Simulation summary

Mn3Ru7 [P3m1, no. 156]
functional: r²SCAN
mass density: 11.39 g/cm³
nearest-neighbor distance averaged over all atoms: 2.538 Å
lattice parameter a: 2.663 Å
c-axis length: 20.72 Å
average nearest-neighbor distance at the 12-coordinate Ru site: 2.642 Å

NiPt2Al4 [C2/m]
functional: PBEsol
mass density: 9.002 g/cm³
nearest-neighbor distance averaged over all atoms: 2.479 Å
lattice parameter a: 12.97 Å
b: 2.858 Å
c-axis length: 6.292 Å
cell angle beta (conventional cell): 118.3 deg

Li2Al2SeTe3 [C2]
functional: r²SCAN
mass density: 3.893 g/cm³
nearest-neighbor distance averaged over all atoms: 2.533 Å
lattice parameter a: 12.98 Å
b: 6.307 Å
c-axis length: 6.208 Å
cell angle beta (conventional cell): 117.3 deg

Au2AsBi [I-42d, no. 122]
functional: r²SCAN
mass density: 11.29 g/cm³
nearest-neighbor distance averaged over all atoms: 2.586 Å
lattice parameter a: 5.012 Å
c-axis length: 15.87 Å
average nearest-neighbor distance at the 4-coordinate Au site: 2.688 Å